DFT results

ωB97M-V//r²SCAN+rVV10 gives InCl3 on (2×1) Si0.5Ge0.5(100) with the dimer dangling bonds saturated by hydrogen, one H per dimer atom (undissociated, 0.82 molecules/nm²) (remark: not checked against measurements; one random arrangement of the alloy; counts from the monomer, though the vapour can be largely dimers; at best metastable, as a reacted form is lower in r2SCAN+rVV10) an adsorption energy (negative if bound) of -0.85 eV.

rev-vdW-DF2 predicts that CO2 adsorbed on the bare (110) facet of W (undissociated, 0.88 molecules/nm²) (remark: the same calculation in r2SCAN+rVV10 missed its lab check; at best metastable, as a reacted form is lower in r2SCAN+rVV10) has an adsorption energy (negative if bound) of -1.62 eV.

rev-vdW-DF2 predicts that MoI4 adsorbed on the Si-terminated Mo5Si3(110) surface (remark: this method missed its lab check; some starts fell apart, so it may be short-lived) has an adsorption energy E_ads (negative = bound) of -3.69 eV and a formation energy with Mo(s), HI(g) and H2(g) as reference states of -4.63 eV.

ωB97M-V//r²SCAN+rVV10 predicts that HF adsorbed on fluorinated hexagonal La2O3(0001), with 15.0 F per nm² (undissociated, 0.83 molecules/nm²) (remark: not checked against measurements; one of several forms of this termination; the surface is metastable, as it has a lower form) has an adsorption energy (negative if bound) of -0.59 eV.

optB88-vdW//rev-vdW-DF2 predicts that CO adsorbed on Si-terminated t-WSi2(112) (remark: the same calculation in rev-vdW-DF2 missed its lab check) has an adsorption energy E_ads (negative = bound) of -0.82 eV and an E_form (ref. CH4(g), H2O(g), H2(g)) of 1.81 eV.

rev-vdW-DF2//r²SCAN+rVV10 predicts that HF adsorbed on fluorinated wurtzite ZnO(0001), with 5.6 bridging F per nm² (coverage 0.92 per nm², intact) (remark: not checked against measurements; the slab has an unscreened polarization field; a bond of the surface opens) has an adsorption energy (negative if bound) of -0.88 eV.

vdW-DF2 gives SiMe3(NEt2) adsorbed on bare Ru(0001) (coverage 0.99 per nm², intact) (remark: the same calculation in r2SCAN+rVV10 missed its lab check) an adsorption energy (negative if bound) of -0.67 eV.

RPA@PBEsol//r²SCAN+rVV10 predicts that HCl adsorbed on α-cristobalite SiO2(101) with 4.9 single silanols per nm² (coverage 0.61 per nm², intact) (remark: not checked against measurements) has an adsorption energy (negative if bound) of -0.26 eV.

RPBE//rev-vdW-DF2 gives Ni(CO)4 on Al/Ni-terminated NiAl(110) with 22.4 preadsorbed Ni atoms per nm² (periodic surface cell of 0.94 square nanometres) (remark: the same calculation in rev-vdW-DF2 missed its lab check on clean surfaces; the surface itself rearranges; an adsorbed state may be short-lived; it may split as it lands) an adsorption energy E_ads (negative = bound) of -1.51 eV.

HSE06-D3//r²SCAN+rVV10 predicts that SiH2Cl2 adsorbed on bare anatase TiO2(101) (coverage 0.86 per nm², intact) (remark: not checked against measurements; at best metastable, as a reacted form is lower in r2SCAN+rVV10) has an adsorption energy (negative if bound) of -0.85 eV.

r²SCAN+rVV10 gives HfCp2Cl2 adsorbed on bare Mo(110) (coverage 0.89 per nm², intact) (remark: this method missed its lab check; at best metastable, as a reacted form is lower in r2SCAN+rVV10) an adsorption energy (negative if bound) of -2.44 eV.

r²SCAN+rVV10 predicts that tBuNH2 adsorbed on bare NiSi(010), in the setting Pnma, whose b is the shortest axis (undissociated, 0.89 molecules/nm²) (remark: not checked against measurements; the thin slab distorts; the surface is metastable, as it has a lower form) has an adsorption energy (negative if bound) of -1.83 eV.